With r²SCAN+rVV10, we obtain for the band of the Si-O stretch of OH bonded to Si (the higher in wavenumber of 2 such; one mode per cell) at the reacting site after the step O-H* + HfCp(NMe2)3 → O-Hf(C5H5)(NMe2)2* + HNMe2 on α-cristobalite SiO2(101) with a single-silanol density of 4.9 nm⁻² (1.6 nm² cell) (remark: such values missed their lab check in r2SCAN+rVV10; the product may have lower forms) a harmonic wavenumber of 976 cm⁻¹ and a harmonic vibrational frequency upon H-to-D isotopic substitution of 966 cm⁻¹.